Simulation summary

At the LDA level, SrPbH₂O₂ClBr in P3m1, no. 156 ((1,1) superlattice) shows a hole mass (harmonic mean over directions) of 1.814 m_e.

At the PBEsol level, Rb2ZrI3Br3 in R3m (1 + 1 superlattice) shows a hole mass (harmonic mean over directions) of 0.671 m_e.

At the r²SCAN level, CsAuCl4 in C2/c (remark: doubtful: two programs disagree under PBEsol) shows a hole mass (harmonic mean over directions) of 1.933 m_e.

According to HSE06, BaMgSbH in P4/nmm, no. 129 has a hole mass (harmonic mean over directions) of 0.402 m_e.

According to r²SCAN, chalcopyrite MgSiAs₂ in I4̄2d, no. 122 has a hole mass (harmonic mean over directions) of 0.266 m_e.

At the TASK level, RbKBa₂P₂ (rubidium potassium barium phosphide) in P4̄m2, no. 115 ((1,1) superlattice) shows a hole mass (harmonic mean over directions) of 1.411 m_e.

According to PBEsol, BaLaCuSe₃ (barium lanthanum copper selenide) in P2₁/m, no. 11 has a hole mass (harmonic mean over directions) of 1.220 m_e.

According to r²SCAN, Cd₂TaN₃ (cadmium tantalum nitride) in Cmc2₁, no. 36 has a hole mass (harmonic mean over directions) of 1.435 m_e.